Computed values

We ran r2SCAN on VTaSi$_{2}$ in Pmmm and found that its D(E) averaged from about 0.2 eV below to about 0.2 eV above E$_{F}$ is 0.541 states/eV per atom.